Computed values

α-cristobalite SiO2(101) with 4.9 single silanols per nm², band of the bend of OH bonded to Si (mixed with the Si-O stretch of OH bonded to Si; 2 modes per cell) at the reacting site before the step O-HfBr3* + NH3 → O-HfBr2(NH2)* + HBr (earlier: HfBr4 binds at O-H and loses Br as HBr), 1.6 nm² cell by HSE06-D3(BJ) (remark: not checked against measurements) => infrared intensity per cell for polarization perpendicular to the surface 150 km/mol